We ran detailed balance with unit sticking on rev-vdW-DF2 on CpH adsorbed on Al-terminated RuAl(100) (remark: this method missed its lab check on binding energies) and found that its base-10 logarithm of the desorption rate constant in s⁻¹ at 200 °C is 2.3, its base-10 logarithm of the desorption rate constant in s⁻¹ at 300 °C is 5.0 and its base-10 logarithm of the desorption rate constant in s⁻¹ at 400 °C is 6.9.

We ran detailed balance with unit sticking on optB88-vdW//rev-vdW-DF2 on NiCl₂ adsorbate on NiSi₂(111), Si-terminated (remark: the same calculation in rev-vdW-DF2 missed its lab check on binding energies) and found that its base-10 logarithm of the desorption rate constant in s⁻¹ at 200 °C is -16.7, its base-10 logarithm of the desorption rate constant in s⁻¹ at 300 °C is -11.0 and its base-10 logarithm of the desorption rate constant in s⁻¹ at 400 °C is -6.9.

We ran detailed balance with unit sticking on r2SCAN+rVV10//rev-vdW-DF2 on C₂H₂ on the Mo/Si-terminated (110) surface of tetragonal MoSi₂ (remark: the same calculation in rev-vdW-DF2 missed its lab check on binding energies) and found that its base-10 logarithm of the desorption rate constant in s⁻¹ at 200 °C is -17.4, its base-10 logarithm of the desorption rate constant in s⁻¹ at 300 °C is -11.4 and its base-10 logarithm of the desorption rate constant in s⁻¹ at 400 °C is -7.1.

When adsorbed N₂ on Ir(111) is calculated with detailed balance with unit sticking on rev-vdW-DF2 (remark: this method missed its lab check on binding energies), the base-10 logarithm of the desorption rate constant in s⁻¹ at 200 °C is 9.5, the base-10 logarithm of the desorption rate constant in s⁻¹ at 300 °C is 10.5 and the base-10 logarithm of the desorption rate constant in s⁻¹ at 400 °C is 11.2.

We ran detailed balance with unit sticking on RPBE//rev-vdW-DF2 on adsorbed AlH₃ on W(110) (remark: the same calculation in rev-vdW-DF2 missed its lab check on binding energies) and found that its base-10 logarithm of the desorption rate constant in s⁻¹ at 200 °C is -15.6, its base-10 logarithm of the desorption rate constant in s⁻¹ at 300 °C is -10.1 and its base-10 logarithm of the desorption rate constant in s⁻¹ at 400 °C is -6.3.

We ran detailed balance with unit sticking on r2SCAN+rVV10//rev-vdW-DF2 on WI₄* on Si-terminated t-WSi₂(112) (remark: the same calculation in rev-vdW-DF2 missed its lab check on binding energies; the surface itself rearranges; some starts fell apart, so it may be short-lived) and found that its base-10 logarithm of the desorption rate constant in s⁻¹ at 200 °C is -21.1, its base-10 logarithm of the desorption rate constant in s⁻¹ at 300 °C is -14.3 and its base-10 logarithm of the desorption rate constant in s⁻¹ at 400 °C is -9.5.

When Al(Me-amd)(CH3)2 adsorbed on Al-terminated θ-CuAl2(001) (Me-amd: N,N'-dimethylacetamidinate) is calculated with detailed balance with unit sticking on r2SCAN+rVV10//rev-vdW-DF2 (remark: the same calculation in rev-vdW-DF2 missed its lab check on binding energies; some starts fell apart, so it may be short-lived), the base-10 logarithm of the desorption rate constant in s⁻¹ at 200 °C is 0.9, the base-10 logarithm of the desorption rate constant in s⁻¹ at 300 °C is 4.5 and the base-10 logarithm of the desorption rate constant in s⁻¹ at 400 °C is 7.0.

When adsorbed CH₃OH on Si-terminated C54-TiSi₂(111) is calculated with detailed balance with unit sticking on optB88-vdW//rev-vdW-DF2 (remark: the same calculation in rev-vdW-DF2 missed its lab check on binding energies), the base-10 logarithm of the desorption rate constant in s⁻¹ at 200 °C is 11.7, the base-10 logarithm of the desorption rate constant in s⁻¹ at 300 °C is 12.4 and the base-10 logarithm of the desorption rate constant in s⁻¹ at 400 °C is 12.9.

We ran detailed balance with unit sticking on rev-vdW-DF2 on the cyclo-CH₂CH₂CH₂CH₂CH₂CH₂ adsorption structure on Ru(0001) (remark: this method missed its lab check on binding energies) and found that its base-10 logarithm of the desorption rate constant in s⁻¹ at 200 °C is 7.7, its base-10 logarithm of the desorption rate constant in s⁻¹ at 300 °C is 9.0 and its base-10 logarithm of the desorption rate constant in s⁻¹ at 400 °C is 9.9.

We ran detailed balance with unit sticking on r2SCAN+rVV10//rev-vdW-DF2 on SiBr₄ adsorbate on Mo₅Si₃(110), Si-terminated (remark: the same calculation in rev-vdW-DF2 missed its lab check on binding energies) and found that its base-10 logarithm of the desorption rate constant in s⁻¹ at 200 °C is 11.5, its base-10 logarithm of the desorption rate constant in s⁻¹ at 300 °C is 12.3 and its base-10 logarithm of the desorption rate constant in s⁻¹ at 400 °C is 12.8.

We ran detailed balance with unit sticking on optB88-vdW//rev-vdW-DF2 on AlBr2I adsorbed on Al-terminated Al3Ta(110) (remark: the same calculation in rev-vdW-DF2 missed its lab check on binding energies) and found that its base-10 logarithm of the desorption rate constant in s⁻¹ at 200 °C is -8.2, its base-10 logarithm of the desorption rate constant in s⁻¹ at 300 °C is -3.8 and its base-10 logarithm of the desorption rate constant in s⁻¹ at 400 °C is -0.7.

When adsorbed Al(CH₃)F₂ on Mo(111) is calculated with detailed balance with unit sticking on optB88-vdW//rev-vdW-DF2 (remark: the same calculation in rev-vdW-DF2 missed its lab check on binding energies), the base-10 logarithm of the desorption rate constant in s⁻¹ at 200 °C is -12.7, the base-10 logarithm of the desorption rate constant in s⁻¹ at 300 °C is -7.4 and the base-10 logarithm of the desorption rate constant in s⁻¹ at 400 °C is -3.6.

We ran detailed balance with unit sticking on r2SCAN+rVV10//rev-vdW-DF2 on cyclo[CH(SiI₃)CHCHCHCH] on Si-terminated IrSi(011) (axes b < a < c) (remark: the same calculation in rev-vdW-DF2 missed its lab check on binding energies) and found that its base-10 logarithm of the desorption rate constant in s⁻¹ at 200 °C is -4.1, its base-10 logarithm of the desorption rate constant in s⁻¹ at 300 °C is 0.1 and its base-10 logarithm of the desorption rate constant in s⁻¹ at 400 °C is 3.1.

When adsorbed CH₃CCH on Cu(111) is calculated with detailed balance with unit sticking on optB88-vdW//rev-vdW-DF2 (remark: the same calculation in rev-vdW-DF2 missed its lab check on binding energies), the base-10 logarithm of the desorption rate constant in s⁻¹ at 200 °C is 4.0, the base-10 logarithm of the desorption rate constant in s⁻¹ at 300 °C is 6.2 and the base-10 logarithm of the desorption rate constant in s⁻¹ at 400 °C is 7.7.

We ran detailed balance with unit sticking on r2SCAN+rVV10//rev-vdW-DF2 on Al(N(CH₃)₂)Cl₂ on the Al/Sc-terminated Al₃Sc(111) surface (remark: the same calculation in rev-vdW-DF2 missed its lab check on binding energies) and found that its base-10 logarithm of the desorption rate constant in s⁻¹ at 200 °C is -3.8, its base-10 logarithm of the desorption rate constant in s⁻¹ at 300 °C is 0.0 and its base-10 logarithm of the desorption rate constant in s⁻¹ at 400 °C is 2.6.

When CH₂NH adsorbate on Mo₃Si(110), Si-terminated is calculated with detailed balance with unit sticking on r2SCAN+rVV10//rev-vdW-DF2 (remark: the same calculation in rev-vdW-DF2 missed its lab check on binding energies), the base-10 logarithm of the desorption rate constant in s⁻¹ at 200 °C is -0.2, the base-10 logarithm of the desorption rate constant in s⁻¹ at 300 °C is 2.9 and the base-10 logarithm of the desorption rate constant in s⁻¹ at 400 °C is 5.1.

We ran detailed balance with unit sticking on RPBE//rev-vdW-DF2 on NiCp(NO) adsorbed on Al/Ni-terminated NiAl(110) (remark: the same calculation in rev-vdW-DF2 missed its lab check on binding energies) and found that its base-10 logarithm of the desorption rate constant in s⁻¹ at 200 °C is 11.9, its base-10 logarithm of the desorption rate constant in s⁻¹ at 300 °C is 12.9 and its base-10 logarithm of the desorption rate constant in s⁻¹ at 400 °C is 13.5.

We ran detailed balance with unit sticking on optB88-vdW//rev-vdW-DF2 on Al(CH₃CH(CH₂)CH₃)2F(ads) on aluminum/cobalt-terminated CoAl(110) (remark: the same calculation in rev-vdW-DF2 missed its lab check on binding energies; some starts fell apart, so it may be short-lived) and found that its base-10 logarithm of the desorption rate constant in s⁻¹ at 200 °C is -2.9, its base-10 logarithm of the desorption rate constant in s⁻¹ at 300 °C is 1.0 and its base-10 logarithm of the desorption rate constant in s⁻¹ at 400 °C is 3.7.

We ran detailed balance with unit sticking on optB88-vdW//rev-vdW-DF2 on adsorbed CH₃CH(CH₃)CH₃ on Al/Rh-terminated RhAl(110) (remark: the same calculation in rev-vdW-DF2 missed its lab check on binding energies) and found that its base-10 logarithm of the desorption rate constant in s⁻¹ at 200 °C is 9.8, its base-10 logarithm of the desorption rate constant in s⁻¹ at 300 °C is 10.8 and its base-10 logarithm of the desorption rate constant in s⁻¹ at 400 °C is 11.4.

When Al(CH₃CH(CH₂)CH₃)2Cl(ads) on aluminum/iridium-terminated IrAl(110) is calculated with detailed balance with unit sticking on rev-vdW-DF2 (remark: this method missed its lab check on binding energies; an adsorbate has partly split), the base-10 logarithm of the desorption rate constant in s⁻¹ at 200 °C is -5.2, the base-10 logarithm of the desorption rate constant in s⁻¹ at 300 °C is -1.0 and the base-10 logarithm of the desorption rate constant in s⁻¹ at 400 °C is 2.0.

We ran detailed balance with unit sticking on rev-vdW-DF2 on TaBr₄ on N-terminated ε-TaN(101̄1) (remark: this method missed its lab check on binding energies; some starts fell apart, so it may be short-lived) and found that its base-10 logarithm of the desorption rate constant in s⁻¹ at 200 °C is -38.5, its base-10 logarithm of the desorption rate constant in s⁻¹ at 300 °C is -28.6 and its base-10 logarithm of the desorption rate constant in s⁻¹ at 400 °C is -21.6.

We ran detailed balance with unit sticking on optB88-vdW//rev-vdW-DF2 on adsorbed SiFI₃ on the Ru/Si-terminated (110) surface of CsCl-type RuSi (remark: the same calculation in rev-vdW-DF2 missed its lab check on binding energies; some starts fell apart, so it may be short-lived) and found that its base-10 logarithm of the desorption rate constant in s⁻¹ at 200 °C is 5.9, its base-10 logarithm of the desorption rate constant in s⁻¹ at 300 °C is 7.8 and its base-10 logarithm of the desorption rate constant in s⁻¹ at 400 °C is 9.1.

We ran detailed balance with unit sticking on rev-vdW-DF2 on Co(Me-amd)2 adsorbed on Co/Si-terminated CoSi(100) (Me-amd: N,N'-dimethylacetamidinate) (remark: this method missed its lab check on binding energies) and found that its base-10 logarithm of the desorption rate constant in s⁻¹ at 200 °C is -27.0, its base-10 logarithm of the desorption rate constant in s⁻¹ at 300 °C is -18.2 and its base-10 logarithm of the desorption rate constant in s⁻¹ at 400 °C is -12.0.

When adsorbed Co(CO)₃(NO) on Co(0001) is calculated with detailed balance with unit sticking on r2SCAN+rVV10//rev-vdW-DF2 (remark: the same calculation in rev-vdW-DF2 missed its lab check on binding energies; a ligand is bound by another atom than usual; some starts fell apart, so it may be short-lived), the base-10 logarithm of the desorption rate constant in s⁻¹ at 200 °C is -10.8, the base-10 logarithm of the desorption rate constant in s⁻¹ at 300 °C is -5.5 and the base-10 logarithm of the desorption rate constant in s⁻¹ at 400 °C is -1.8.

When adsorbed CH₂CHCCH on Rh(211) is calculated with detailed balance with unit sticking on rev-vdW-DF2 (remark: this method missed its lab check on binding energies), the base-10 logarithm of the desorption rate constant in s⁻¹ at 200 °C is -22.2, the base-10 logarithm of the desorption rate constant in s⁻¹ at 300 °C is -14.9 and the base-10 logarithm of the desorption rate constant in s⁻¹ at 400 °C is -9.9.

We ran detailed balance with unit sticking on r2SCAN+rVV10//rev-vdW-DF2 on SiHCl3 adsorbed on Si-terminated NbSi2(10-12) (remark: the same calculation in rev-vdW-DF2 missed its lab check on binding energies; some starts fell apart, so it may be short-lived) and found that its base-10 logarithm of the desorption rate constant in s⁻¹ at 200 °C is 12.3, its base-10 logarithm of the desorption rate constant in s⁻¹ at 300 °C is 12.8 and its base-10 logarithm of the desorption rate constant in s⁻¹ at 400 °C is 13.1.

We ran detailed balance with unit sticking on RPBE//rev-vdW-DF2 on HCHO* on NiSi(010) (Ni/Si termination, cell with b < a < c) (remark: the same calculation in rev-vdW-DF2 missed its lab check on binding energies) and found that its base-10 logarithm of the desorption rate constant in s⁻¹ at 200 °C is 0.1, its base-10 logarithm of the desorption rate constant in s⁻¹ at 300 °C is 3.1 and its base-10 logarithm of the desorption rate constant in s⁻¹ at 400 °C is 5.1.

We ran detailed balance with unit sticking on r2SCAN+rVV10//rev-vdW-DF2 on CH₃CHCH₂ adsorbate on CoSi₂(111), Si-terminated (remark: the same calculation in rev-vdW-DF2 missed its lab check on binding energies) and found that its base-10 logarithm of the desorption rate constant in s⁻¹ at 200 °C is 8.1, its base-10 logarithm of the desorption rate constant in s⁻¹ at 300 °C is 9.7 and its base-10 logarithm of the desorption rate constant in s⁻¹ at 400 °C is 10.8.

We ran detailed balance with unit sticking on rev-vdW-DF2 on O2 adsorbed on Ni(111) (remark: this method missed its lab check on binding energies) and found that its base-10 logarithm of the desorption rate constant in s⁻¹ at 200 °C is -0.8, its base-10 logarithm of the desorption rate constant in s⁻¹ at 300 °C is 2.2 and its base-10 logarithm of the desorption rate constant in s⁻¹ at 400 °C is 4.2.

We ran detailed balance with unit sticking on optB88-vdW//rev-vdW-DF2 on AlF₃ adsorbate on Al₃Ti(110), Al-terminated (remark: the same calculation in rev-vdW-DF2 missed its lab check on binding energies) and found that its base-10 logarithm of the desorption rate constant in s⁻¹ at 200 °C is -5.7, its base-10 logarithm of the desorption rate constant in s⁻¹ at 300 °C is -1.8 and its base-10 logarithm of the desorption rate constant in s⁻¹ at 400 °C is 0.9.

When adsorbed CH₂CCH₂ on Pt(111) is calculated with detailed balance with unit sticking on rev-vdW-DF2 (remark: this method missed its lab check on binding energies), the base-10 logarithm of the desorption rate constant in s⁻¹ at 200 °C is -6.9, the base-10 logarithm of the desorption rate constant in s⁻¹ at 300 °C is -2.6 and the base-10 logarithm of the desorption rate constant in s⁻¹ at 400 °C is 0.4.

When SiH3N(CH3)2 adsorbed on Si-terminated ZrSi2(021) (axes c < a < b) is calculated with detailed balance with unit sticking on optB88-vdW//rev-vdW-DF2 (remark: the same calculation in rev-vdW-DF2 missed its lab check on binding energies), the base-10 logarithm of the desorption rate constant in s⁻¹ at 200 °C is 8.4, the base-10 logarithm of the desorption rate constant in s⁻¹ at 300 °C is 10.2 and the base-10 logarithm of the desorption rate constant in s⁻¹ at 400 °C is 11.4.